bare Cu(100) surface, ordered monolayer of the thiol C4H10S (R-SH → RS* + ½ H2, R = butyl)
functional: rev-vdW-DF2
remark: not checked against measurements; without the metal adatoms that real thiolates bind; a small difference, which magnifies errors
grafting energy per additional molecule between grafting densities of 3.94 and 4.51 nm⁻² (negative = favourable): -1.6 eV
grafting energy per additional molecule between grafting densities of 4.51 and 5.26 nm⁻² (negative = favourable): -1.4 eV

bare Mo(110), inhibitor layer of CF3COOH (bound by CF3COOH → C2OF3* + O* + ½ H2), 1.54 nm² cell
functional: RPBE//r2SCAN+rVV10
remark: r2SCAN+rVV10 missed its lab check on layers' densities and losses; the first product reacted further
mean reaction energy of the molecules added between 0 and 0.7 per nm²: -2.74 eV
mean reaction energy of the molecules added between 0.7 and 1.3 per nm²: -2.75 eV
mean reaction energy of the molecules added between 1.3 and 2 per nm²: -2.37 eV
mean reaction energy of the molecules added between 2 and 2.6 per nm²: -1.75 eV
mean reaction energy of the molecules added between 2.6 and 3.3 per nm²: -1.75 eV
mean reaction energy of the molecules added between 3.3 and 3.9 per nm²: -0.66 eV

a-SiO2 with an OH site density of 4.1 sites/nm², inhibitor layer of octylphosphonic acid (bound by OctPO3H2 + OH* → PC8H18O3* + H2O), 1.45 nm² supercell
functional: rev-vdW-DF2//r2SCAN+rVV10
remark: r2SCAN+rVV10 missed its lab check on layers' densities and losses; one patch of a glass that a learned potential made; the slab has a lower form
mean reaction energy of the molecules added between 0 and 0.7 per nm²: -1.11 eV
mean reaction energy of the molecules added between 0.7 and 1.4 per nm²: -0.79 eV
mean reaction energy of the molecules added between 1.4 and 2.1 per nm²: -0.62 eV
mean reaction energy of the molecules added between 2.1 and 2.8 per nm²: -0.94 eV
mean reaction energy of the molecules added between 2.8 and 3.4 per nm²: -0.25 eV
mean reaction energy of the molecules added between 3.4 and 4.1 per nm²: -0.72 eV

bare α-Al2O3(0001), ordered monolayer of the carboxylic acid C13H10O2 (R-COOH → RCOO* + H*, R = biphenyl-4-yl, H* on a surface anion)
functional: BEEF-vdW on rev-vdW-DF2 geometries
remark: not checked against measurements; a small difference, which magnifies errors
grafting energy per additional molecule between grafting densities of 2.56 and 3.41 nm⁻² (negative = favourable): -3.5 eV
grafting energy per additional molecule between grafting densities of 3.41 and 5.11 nm⁻² (negative = favourable): -1.2 eV

clean W(110) surface, inhibitor layer of acetone (bound by acetone → C3H5O* + ½ H2), 1.48 nm² supercell
functional: RPBE//r2SCAN+rVV10
remark: r2SCAN+rVV10 missed its lab check on layers' densities and losses
mean reaction energy of the molecules added between 4.7 and 5.4 per nm²: 1.73 eV

clean TiN(100), inhibitor layer of methanesulfonic acid (bound by MeSO3H → CH3SO3* + ½ H2), 1.78 nm² supercell
functional: rev-vdW-DF2//r2SCAN+rVV10
remark: r2SCAN+rVV10 missed its lab check on layers' densities and losses; its electronic state is in doubt
mean reaction energy of the molecules added between 5.6 and 6.2 per nm²: 3.76 eV

amorphous HfO2 with 6.7 OH per nm², inhibitor layer of (diethylamino)trimethylsilane (bound by SiMe3(NEt2) + H* → SiC3H9* + C4H11N), 1.19 nm² cell
functional: r2SCAN+rVV10
remark: this method missed its lab check on layers' densities and losses; one patch of a glass that a learned potential made
mean reaction energy of the molecules added between 0 and 0.8 per nm²: -1.07 eV
mean reaction energy of the molecules added between 0.8 and 1.7 per nm²: -1.10 eV
mean reaction energy of the molecules added between 1.7 and 2.5 per nm²: -0.80 eV
mean reaction energy of the molecules added between 2.5 and 3.3 per nm²: -0.51 eV

clean Ru(0001) surface, inhibitor layer of hexamethyldisilazane (bound by SiMe3(NHSiMe3) → Si2C6H18N* + ½ H2), 1.57 nm² supercell
functional: optB88-vdW//r2SCAN+rVV10
remark: r2SCAN+rVV10 missed its lab check on layers' densities and losses; its electronic state is in doubt
mean reaction energy of the molecules added between 1.9 and 2.5 per nm²: -0.48 eV

clean Cu2O(111) surface, ordered monolayer of the phosphonic acid C11H25O4P (R-PO(OH)2 → RPO3H* + H*, R = 11-hydroxyundecyl, H* on a surface anion)
functional: optB88-vdW on rev-vdW-DF2 geometries
remark: not checked against measurements; a non-stoichiometric surface may be more stable; a small difference, which magnifies errors; at one density or more, not every molecule is bonded to the surface; at one density or more, protons moved, so the layer isn't quite the equation's product; at one density or more, includes a rearrangement of the surface
grafting energy per additional molecule between grafting densities of 3.23 and 4.84 nm⁻² (negative = favourable): -3.2 eV